First-principles data

When SiMe2(NMe2)2 adsorbed on α-quartz SiO2(0001) with 9.7 geminal silanols per nm² (not dissociated, surface concentration 0.70E14 cm-2) is calculated with rev-vdW-DF2//r²SCAN+rVV10 (remark: the same calculation in r2SCAN+rVV10 missed its lab check), the binding energy to the surface (negative if bound) is -0.73 eV.